Crystal & Symmetry & System & Theory & Result \\
\hline
BaBi2O6 & P-31m & (11-22) surface & r2SCAN meta-GGA & surface energy σ 0.78 J m-2 \\
HgGeS & P2₁/m & - & HSE06 hybrid DFT & calculated band gap 1.14 eV \\